Computed values

We ran MACE-MPA-0 (machine-learned potential) on CuPt-ordered InP<sub>0.5</sub>As<sub>0.5</sub> (ε<sub>biax</sub> = +2% in the (0001) plane) and found that its frequency of the lowest Γ-point optical mode (negative values denote imaginary frequencies) is 53.08 cm⁻¹.
We ran PET-MAD-S 1.6 (machine-learned potential) on hexagonal La<sub>5</sub>Sb<sub>3</sub> in P6<sub>3</sub>/mcm (at the lattice parameters of La<sub>5</sub>Pb<sub>3</sub>) and found that its frequency of the lowest Γ-point optical mode (negative values denote imaginary frequencies) is 45.73 cm⁻¹.